Compound & Symmetry & System & Theory & Remark & Ionization potential [eV] & expt. \\
\hline
SnHfO4 & Cmmm & (100) surface, 10.2 Å film & LAK & - & 7.55 & - \\
Mg4I3Br5 & - & S substituting for I (site 2 of 3) in a sheet, 16.7% S & HSE06@PBE & - & 6.99 & - \\
AlGa3Te4 & - & sheet & PBE0@PBE & - & 5.68 & - \\
InAl2As3 & P3m1 & (11-20)-oriented surface, 6.2 Å thick layer & HSE06@PBE & - & 5.60 & - \\
WSeTe & Pnnm & sheet, 2-layer & rev-vdW-DF2 & - & 4.98 & - \\
BAl2As2Sb & Imm2 & (100)-oriented surface, 7.8 Å thick layer & TPSS & - & 5.27 & - \\
GeSiO4 & Pmn21 & (100)-oriented surface, 8.3 Å thick layer & LDA & - & 7.10 & - \\
Hf3ZrSe6S2 & - & sheet & PBE & - & 5.71 & - \\
β-SiC & - & (110)-oriented surface, d_slab = 6.2 Å, hydrogen termination & PBE0@PBE & - & 6.15 & - \\
YNbO4 & P2/c & (001)-oriented surface, 13.1 Å thick layer & PW91 & - & 7.24 & - \\
In2SeS & R3m & sheet, number of layers: 1 & r2SCAN+D3(BJ) & doubtful & 6.40 & - \\
Sr2NF & - & (11-20) film, thickness ≈ 8 Å, indexed as {110} in the underlying cubic cell, H substituted for the outermost F & PBE & - & 2.39 & - \\
CdHgS2 & R3m & (11-20)-oriented surface, 8.3 Å thick layer & HSE06@PBE & - & 6.37 & - \\
beta-cristobalite SiO2 & I-42d & (110)-oriented surface, 8.8 Å thick layer & RPBE+D3 & - & 7.79 & SiO2 (amorphous): ionisation energy 9.4 eV \\
Cs4PBr & R-3m & (11-20)-oriented surface, 9.4 Å thick layer & PBE & - & 1.93 & - \\
InGa4P3As2 & Cm & (010)-oriented surface, 5.9 Å thick layer & LDA & - & 5.29 & - \\
wurtzite AlP & - & (10-10)-oriented surface, 10.0 Å thick layer & PBE0@PBE & - & 6.54 & - \\
zinc-blende SiGe & F-43m & (110)-oriented surface, d_slab = 7.9 Å, hydrogen termination & optB88-vdW & - & 4.71 & - \\
WMoSe4 & Pm & sheet, 2-layer & PBE+D3(BJ) & doubtful & 5.00 & - \\
LiAgF2 & R-3m & (10-10)-oriented surface, 4.3 Å thick layer & revPBE+D3(BJ) & - & 4.57 & - \\
BN & Fmm2 & sheet, 4-layer & LDA & - & 5.98 & - \\
GaTaC2 & R3m & (11-20)-oriented surface, 5.2 Å thick layer & PBE0@PBE & - & 4.64 & - \\
CdI2-type PtSe2 & - & sheet, 2-layer & PBE & - & 4.79 & - \\
SnPtS4 & P2/m & sheet, 2-layer & vdW-DF-cx & - & 6.14 & - \\